Computed values

pristine hexagonal La$_{2}$O$_{3}$(0001), C atom (bonded to H, O and 2 C) of intact adsorbed iPrOH, surface concentration Γ = 0.83 nm⁻² | r²SCAN on r²SCAN+rVV10 geometries (remark: a little less sure, as it converged slowly) | final-state partial charge on C from Bader analysis, including the charge of the core hole: -0.57 e | number of electrons gained by the adsorbate on core-hole formation from Bader analysis, which overestimates the charge transfer: 0.12
bare Ta(110), ordered monolayer of the amine C6H7N (R-NH2 → RNH2*, R = phenyl), 5.21 molecules per nm², 2 per cell | rev-vdW-DF2 (remark: not every molecule is bonded to the surface) | mean molecule–substrate bond count: 0.5 per molecule | adsorbate nitrogen to surface tantalum bond length: 2.35 angstrom